Calculated properties

Mg3CuAl3Ge2 (space group P-62m), (10-10) surface, 5.8 Å film; DFT-PBEsol; surface energy γ: 1.03 J/m²
Mg5Zn4 (space group I4/mmm), (100) surface, 8.7 Å film; r²SCAN+D3(BJ)-ATM; surface energy γ: 0.94 J/m²